r2SCAN predicts that GeO2 (space group I-4m2) (T/K = 600) has a phonon thermal conductivity along the a axis of 3.1 W/m-K, a lattice thermal conductivity along [010] of 3.1 W/m-K and a lattice thermal conductivity along [001] of 7.3 W/m-K.